Calculated properties

Crystal  Space group  System  Theory  Remark  Result
Ca2PdAl3  R-3m  neutral Ca vacancy, 24-atom cell  r²SCAN  -  DOS near EF (about ±0.4 eV) 0.440 states/eV per atom
ScTaRuIr  F-43m  -  HSE  -  DOS near EF (about ±0.4 eV) 0.641 states/eV per atom
InPd₄BiSb₂  Imm2, No. 44  -  r2SCAN+SOC  -  DOS near EF (about ±0.4 eV) 0.449 states/eV per atom
Hf5Ir3  P63/mcm  -  r2SCAN+SOC  -  DOS near EF (about ±0.4 eV) 0.816 states/eV per atom
SrPd₃Si  P4/nmm, No. 129  neutral V_Pd defect (9-fold site), supercell of 40 atoms  OFR2  -  DOS near EF (about ±0.4 eV) 0.421 states/eV per atom
Pt₄S₆SeTe  P3m1, No. 156  neutral V_Pt defect (site 2 of 4), supercell of 36 atoms  r2SCAN+D3(BJ)  -  DOS near EF (about ±0.4 eV) 0.298 states/eV per atom
U2Ir2Ga  P4/mbm  -  r²SCAN  -  DOS near EF (about ±0.4 eV) 1.261 states/eV per atom; degree of spin polarisation around EF 46.18 %; maximum atom-resolved spin moment 1.754 Bohr magnetons
Ni₃Ge₂  P2/c, No. 13  Ga_Ge defect (6-fold site), 1 out of 12  HSE  -  DOS near EF (about ±0.4 eV) 0.338 states/eV per atom
Sc₂Cu₃Ga  R3̄m, No. 166  Cd_Ga defect, 1 out of 4  GGA-PBEsol  -  DOS near EF (about ±0.4 eV) 0.856 states/eV per atom
Ta₃Ti₂V₂C₇  R3̄m, No. 166  -  OFR2  -  DOS near EF (about ±0.4 eV) 0.361 states/eV per atom
Ca₉Bi₃N₂  P3̄m1, No. 164  -  r2SCAN+SOC  -  DOS near EF (about ±0.4 eV) 0.379 states/eV per atom
full-Heusler FeCo₂Ga  -  Au_Fe defect, 1 out of 8  r²SCAN  -  DOS near EF (about ±0.4 eV) 0.435 states/eV per atom; degree of spin polarisation around EF -19.68 %; maximum atom-resolved spin moment 2.925 Bohr magnetons
Zr₈C₄O  P4̄m2, No. 115  -  TM  -  DOS near EF (about ±0.4 eV) 0.525 states/eV per atom
infinite-layer SrCuO₂  -  Zn_Cu defect, 1 out of 8  HSE  -  DOS near EF (about ±0.4 eV) 0.120 states/eV per atom
Ca₈As₅P  I4̄, No. 82  neutral Asᵢ defect, supercell of 28 atoms  DFT-LDA  -  DOS near EF (about ±0.4 eV) 0.280 states/eV per atom
TaWS4  R3m  Bi substituting for S (site 4 of 4), 1 in 16  r2SCAN+SOC  -  DOS near EF (about ±0.4 eV) 0.241 states/eV per atom
SrCa5Ag6  P2/m  -  GGA-PBEsol  -  DOS near EF (about ±0.4 eV) 0.673 states/eV per atom
Ca₂AgAuPb₄  P4̄m2, No. 115  -  r²SCAN  -  DOS near EF (about ±0.4 eV) 0.439 states/eV per atom; enthalpy of mixing ΔH_mix from the P4/nmm end members CaAgPb₂ and CaAuPb₂ -3.480 meV/atom
Mn2Rh3Ge  P-3m1  neutral Mn-on-Rh antisite (next to 2 Ge and 6 Mn), 36-atom cell  AM05  doubtful  DOS near EF (about ±0.4 eV) 0.474 states/eV per atom; degree of spin polarisation around EF 54.08 %; net spin magnetic moment per cell 51.99 Bohr magnetons; maximum atom-resolved spin moment 3.571 Bohr magnetons
rock-salt ScSe  Fm-3m  -  SG4  -  DOS near EF (about ±0.4 eV) 0.606 states/eV per atom
CaMgCu  P31m, No. 157  neutral V_Cu defect (next to 6 Ca and 3 Mg), supercell of 27 atoms  DFT-LDA  -  DOS near EF (about ±0.4 eV) 0.642 states/eV per atom
Mg₂Cu₃Ge  R3̄m, No. 166  Al_Ge defect, 1 out of 4  GGA-PBEsol  -  DOS near EF (about ±0.4 eV) 0.258 states/eV per atom
ScIrCoB₂  I4̄m2, No. 119  neutral Ir_Co defect, supercell of 25 atoms  r²SCAN  -  DOS near EF (about ±0.4 eV) 0.437 states/eV per atom
YRh₇  Fm3̄m, No. 225  Cu_Rh defect (next to 12 Rh), 1 out of 28  r²SCAN  -  DOS near EF (about ±0.4 eV) 0.983 states/eV per atom